{"compound": "V2NiGa", "space_group": "P4/mmm, no. 123", "method": "r2SCAN meta-GGA", "imaginary dielectric function ε_2 (interband only) at 3 eV": 18, "imaginary dielectric function ε_2 (interband only) at 5 eV": 11}
{"compound": "SrNiIr2Ga4", "space_group": "R-3m", "method": "r2SCAN meta-GGA", "imaginary dielectric function ε_2 (interband only) at 3 eV": 9.0, "imaginary dielectric function ε_2 (interband only) at 5 eV": 5.5}
{"compound": "CaRu2GaP", "space_group": "I4mm, no. 107", "method": "r2SCAN meta-GGA", "imaginary dielectric function ε_2 (interband only) at 3 eV": 11, "imaginary dielectric function ε_2 (interband only) at 5 eV": 6.4}
{"compound": "Ca3Pd2P4", "space_group": "C2/m, no. 12", "method": "r2SCAN meta-GGA", "imaginary dielectric function ε_2 (interband only) at 3 eV": 11, "imaginary dielectric function ε_2 (interband only) at 5 eV": 6.5}